Q: What does B3LYP-D4/C-PCM with no outer waters give for CoCl4(OH)²⁻ (aq) (trigonal bipyramidal, quintet)?
A: The shortest bond length from Co to Cl is 2.284 Å, the longest bond length from Co to Cl is 2.531 Å and the bond length from Co to hydroxide is 1.851 Å.